Crystal & Space group & System & Theory & Remark & Result \\
\hline
CaZrPd6B & P4mm & - & GGA-PBEsol & doubtful & N(E) within ~0.2 eV of EF 0.295 states/eV per atom \\
MnFeGaAs & P21 & +0.75% biaxial strain in the (010) plane & GGA-PBEsol & - & N(E) within ~0.2 eV of EF 0.662 states/eV per atom; spin polarization P close to the Fermi level -57.41 %; maximum local spin moment 1.974 μ_B; strain energy 1.162 meV/atom; average of the two in-plane principal stresses (tension taken as positive) 2.065 GPa \\
monoclinic Ti5CN4 & C2/m & +2.25% shear strain between [001] and [010] & WC & - & N(E) within ~0.2 eV of EF 0.357 states/eV per atom \\
rhombohedral Ga4AsSb3 & R3m & on the lattice of In4AsSb3 & GGA-PBEsol & doubtful & N(E) within ~0.2 eV of EF 0.077 states/eV per atom \\
Ru3Ir5 & Amm2 & +2.4% biaxial strain in the (001) plane & GGA-PBEsol & doubtful: the k-mesh, or the interpolation on it, may be too coarse & N(E) within ~0.2 eV of EF 1.018 states/eV per atom \\
trigonal MgGe2SnO5 & P3m1 & - & rev-vdW-DF2 & doubtful & N(E) within ~0.2 eV of EF 0.072 states/eV per atom \\
tetragonal AlNaSi & P4/nmm & +2.25% biaxial strain in the (001) plane, other dimensions held & GGA-PBEsol & - & N(E) within ~0.2 eV of EF 0.138 states/eV per atom; strain energy 6.332 meV/atom; average of the two in-plane principal stresses (tension taken as positive) 2.408 GPa \\
monoclinic Cu3Ni2 & C2/m & -1% biaxial strain in the (001) plane & GGA-PBE & doubtful & N(E) within ~0.2 eV of EF 0.753 states/eV per atom \\
rhombohedral V2N & R-3m & - & GGA-PBEsol & - & N(E) within ~0.2 eV of EF 0.809 states/eV per atom; mean carrier speed at the Fermi energy 3.016 10⁵ m/s \\
rhombohedral Fe2RuBiO6 & R3 & - & GGA-PBE & not the ground state & N(E) within ~0.2 eV of EF 0.793 states/eV per atom; spin polarization P close to the Fermi level 4.37 %; maximum local spin moment 3.860 μ_B \\
MoCr2 & Fd-3m & - & GGA-PBE & - & N(E) within ~0.2 eV of EF 1.596 states/eV per atom \\
monoclinic Ni2NbZr & Pm & -3.6% uniaxial strain along [010] & SCAN & - & N(E) within ~0.2 eV of EF 0.956 states/eV per atom; mean carrier speed at the Fermi energy 2.504 10⁵ m/s \\
Pt3PdGeSi3 & Pm & -1.5% biaxial strain in the (100) plane & TPSS & - & N(E) within ~0.2 eV of EF 0.246 states/eV per atom \\
ReMoSe4 & - & freestanding sheet, -0.5% biaxial strain in its plane & WC & - & N(E) within ~0.2 eV of EF 0.395 states/eV per atom \\
orthorhombic TaSi & Cmmm & - & LDA & - & N(E) within ~0.2 eV of EF 0.407 states/eV per atom; mean carrier speed at the Fermi energy 8.363 10⁵ m/s \\
hexagonal Ru3Co & P-6m2 & - & GGA-PBE & doubtful & N(E) within ~0.2 eV of EF 1.265 states/eV per atom; mean carrier speed at the Fermi energy 3.800 10⁵ m/s \\